First-principles data

r2SCAN meta-GGA gives C incorporated on the N sublattice complexed with an O-site vacancy in sinoite (disilicon dinitride oxide) (in the q = -1 charge state) (remark: such values missed their lab check; the frozen core may make Si's shifts 10 to 20% too large) an initial-state Si 2p binding-energy shift from the perfect crystal (one atom 1.0 Å from the defect's centre) of -1.45 eV, an initial-state Si 2p binding-energy shift from the perfect crystal (one atom 2.5 Å from the defect's centre) of -1.50 eV, an initial-state Si 2p binding-energy shift from the perfect crystal (one atom 2.6 Å from the defect's centre, the lower in value of 2 sorts there) of -1.50 eV and an initial-state Si 2p binding-energy shift from the perfect crystal (one atom 2.6 Å from the defect's centre, the higher in value of 2 sorts there) of -0.68 eV.
rev-vdW-DF2 gives the band of the symmetric Si-H stretch of SiH2 bonded to C and Si (one mode per cell) at the reacting site after the step SiH3CH3(g) → SiH2CH3* + H* (at an adatom and the nearest rest atom (bare Si and bare Si)) on clean Si(111)-2×2 with adatoms (supercell cross-section 1.5 nm²) (remark: the product may have lower forms) a mean length of the stretching bonds of 1.502 Å.
B3LYP-D4/C-PCM gives the intermediate in the aqueous cleavage of the P-O bond of PO(OH)2-OPO(OH)2 (a cluster model of phosphosilicate glass) by OH⁻ (3 further explicit waters, etchant at 1 mol/L, dissociative path; at this point: with the bond broken and nothing in its place) a P-O distance (bond to the leaving group) of 4.343 Å.
ωB97M-V//ωB97X-D3(BJ) gives gaseous InMe(NH2) (name: amido(methyl)indium) (remark: a structure keeps a stray imaginary mode) a change in the anion's energy on relaxing from the neutral's geometry of -0.38 eV.
rev-vdW-DF2 on r2SCAN+rVV10 geometries predicts that the reaction Si-C + HF → Si-F + H-C of one molecule with one Si-C bond in amorphous hydrogenated silicon carbonitride (a-SiCN:H) containing 39 at.% hydrogen (Si$_{36}$N$_{22}$C$_{28}$H$_{54}$ model) (one site picked for a low TS, d(Si–C) = 1.87 Å, CN(attacked Si) = 4 C, CN(leaving C) = 1 H + 3 Si, angles to the bond at C = 85°, 104°, 123°) (remark: not checked against measurements; the glass is a bond-switching model) has an energy of the molecule beside the bond before it reacts (relative to the free gas and the empty glass) of -0.55 eV.
r2SCAN molecular dynamics gives a recoiling O atom in SiO2 (α-quartz structure, bonded to 2 Si, 180-atom cell at 0 K, kicked about 3° off the line of one of its bonds, away from that neighbour, 43° from pointing at a bonded neighbour, 109° from the c axis, on a line that passes 1.1 Å from the Si atom 1.2 Å ahead) (remark: this method missed its lab check in oxides) a threshold displacement energy (for any lasting damage) of 18.0 eV and a threshold displacement energy (for a Frenkel pair, not necessarily of the struck atom) of 18.0 eV.
ωB97X-D3(BJ) predicts that gaseous FeCl(CO)2 (name: dicarbonylchloroiron) (remark: a ground state's spin is unsure) has a Hirshfeld charge on the Fe atom of 0.21 e, a Hirshfeld charge on the Cl atom of -0.32 e, a Hirshfeld charge on each carbonyl ligand of 0.06 e, a Hirshfeld spin population on the Fe atom of 2.91, a Hirshfeld spin population on the Cl atom of 0.12 and a Hirshfeld spin population on each carbonyl ligand of -0.02.
ωB97M-V//ωB97X-D3(BJ) gives Cl-atom loss on electron ionization of gaseous ZrCl$_{2}$(NH$_{2}$) (products: ZrCl(NH$_{2}$)⁺ + Cl + 2 e⁻) (remark: not checked against measurements) a thermochemical threshold energy at 0 K of 11.96 eV.
r2SCAN ΔSCF on r2SCAN+rVV10 geometries gives an N atom (in C8H25MoN4; bonded to 2 C and Mo; N-C 1.45 Å, N-Mo 2.02 Å) of reacted Mo(NMe2)4 (turned into C8H25MoN4 (with H from the slab, on Ru)) on Ru(0001) slab with H adatoms in threefold fcc sites at full monolayer coverage (areal coverage of 0.99 per square nanometer) (remark: its lab check passed, but had no case like this; other products may be lower) a core-level N 1s binding energy (from the Fermi level, calibrated to one measured line) of 397.60 eV.
r2SCAN meta-GGA gives an O atom (bonded to 2 In and 1 Zn; 2.84 Å from the defect) at an O vacancy holding one H (charge +1; as H on metal; the missing O was bonded to 1 In, 1 Ga and 2 Zn; nearest metals Ga at 1.9 Å, Zn at 2.0 Å, In at 2.3 Å, Zn at 2.6 Å and Ga at 3.5 Å) in low-density amorphous structure of InGaZnO$_{4}$ at 5.53 grams per cubic centimetre (remark: not checked against measurements; a learned potential made the glass; without the cell's charged background, about 0.2 eV higher per unit of positive charge; with the core hole its sign may differ) an initial-state O 1s binding-energy shift (relative to its element's mean in the defect-free film) of 0.35 eV and an initial-state O 1s binding-energy shift (relative to the same atom without the defect) of 0.27 eV.
ωB97M-V//ωB97X-D3(BJ) predicts that the dissociative (e,2e) reaction of gas-phase SO$_{2}$H$_{2}$ leading to atomic H and rearranged HSO$_{2}$⁺ (remark: not checked against measurements) has a thermochemical threshold energy at 0 K of 10.71 eV.
RPBE-D3//r2SCAN+rVV10 predicts that HCl on the (111) face of fluorinated bixbyite In$_{2}$O$_{3}$ with 10.1 F/nm² (coverage 0.56 per nm², reacted: split into Cl (on In) and H (on F), 1 Cl-H bond opened) (remark: not checked against measurements; one of several forms of this termination; other products may be lower) has a reactive adsorption energy from the gas (negative if exothermic) of -0.80 eV.
r2SCAN-D4//ωB97X-D3(BJ) predicts that the gas-phase dissociative ionization e⁻ + GeH2(PH3) → GeH2⁺ (as loosely held pieces) + PH3 + 2 e⁻ (remark: not checked against measurements) has a thermochemical threshold energy at 0 K of 9.94 eV.
RPBE predicts that Sigma-3 (22$\bar{1}$)/(001)[1$\bar{1}$0] asymmetric tilt grain boundary in face-centered cubic Cu (remark: the same calculation in r2SCAN missed its lab check) has a grain boundary energy of 0.516 J/m².
ωB97M-V/SMD//B3LYP-D4 predicts that H$_{2}$F$_{3}$⁻ attack on a SiH$_{2}$(GeH$_{3}$)-GeH$_{3}$ cluster representing SiGe with Si–Ge bond rupture in aqueous medium (3 additional explicit H₂O, etchant at 1 mol L⁻¹, associative reaction path) (remark: this method missed its lab check) has an electronic energy of the reactant complex relative to the separated reactants of -25.6 kJ/mol, an electronic energy of the first transition state relative to the separated reactants (Si-F forms and 2 H transfers) of 10.1 kJ/mol, an electronic energy of the first intermediate relative to the separated reactants (adduct) of -1.7 kJ/mol, an electronic energy of the second intermediate relative to the separated reactants (with the bond broken and a new group on the center) of 24.0 kJ/mol, an electronic energy of the third transition state relative to the separated reactants (4 H transfers) of 43.0 kJ/mol and an electronic energy of the product complex relative to the separated reactants of -101.4 kJ/mol.
ωB97M-V/C-PCM//B3LYP-D4 gives the aqueous cleavage of the Sn-O bond of Sn(OH)3-OGa(OH)2(H2O) (a cluster model of an oxide of In, Ga, Zn or Sn, such as IGZO or ITO) by H3PO4 (3 further explicit waters, etchant at 1 mol/L, a path on which the metal first binds the new group) (remark: this method missed its lab check; includes the metal's uptake of water; the metal may hold too few waters; forms with a further bridge, which can be much lower, were left out) a Gibbs energy of the reactant complex relative to the separated reactants (25 °C) of -17.1 kJ/mol, a Gibbs energy of the first transition state relative to the separated reactants (Sn-O forms, 25 °C) of -31.0 kJ/mol, a Gibbs energy of the first intermediate relative to the separated reactants (with the bond whole and a new group other than water on the metal, 25 °C) of -63.2 kJ/mol, a Gibbs energy of the second transition state relative to the separated reactants (2 H transfers, 25 °C) of -57.3 kJ/mol, a Gibbs energy of the second intermediate relative to the separated reactants (with the bond whole and a new group other than water on the metal, 25 °C) of -106.9 kJ/mol and a Gibbs energy of the third transition state relative to the separated reactants (Sn-O forms, 25 °C) of -87.9 kJ/mol.